First-principles data

| Crystal | Space group | Functional | Mean density of states in a window of roughly ±0.4 eV centred on EF [states/eV per atom] |
|---|---|---|---|
| MoN | P3m1 | PW91 | 0.563 |